DFT results

DFT (r2SCAN) predicts that ScMn3Si in Pnma, orthorhombic has a volume of 15.9 Å³ per atom.
DFT (r2SCAN) gives Ag2PtZrO5 in P4/mcc, tetragonal a total magnetic moment per atom of 0.22 Bohr magnetons per atom.
r2SCAN+rVV10 gives Cu2HgBeO5 in C2/m, monoclinic a formation energy per atom of -0.99 eV/atom.
DFT (r2SCAN) gives CaTi(BO3)2 in R-3, rhombohedral a volume of 10.4 Å³ per atom.
Measurements on LiGaTe2 (chalcopyrite, I-42d) find a band gap of 2.31 eV and a band gap of 2.41 eV (single crystal, 298 K). r2SCANh predicts that LiGaTe2 in Pna21 has a calculated direct band gap of 2.72 eV, a calculated band gap with SOC of 2.20 eV, a mass density of 4.59 g cm⁻³ and an E_compound − E_competing phases of -29 meV atom⁻¹.
r2SCAN+rVV10 predicts that Cr2SnTe5 in P21/m, monoclinic has a mass density of 6.59 g cm⁻³, an E_compound − E_competing phases of 70 meV atom⁻¹, a cohesive energy of the solid of 3.23 eV/atom and a DOS(EF) of 0.16 per eV per atom.
r2SCAN+rVV10 predicts that Cu3Nb2N3S in Pca21 has a formation energy per atom of -0.66 eV/atom.
DFT (r2SCAN) predicts that Zn3RuO5 in Pmn21 has a formation energy per atom of -1.47 eV/atom.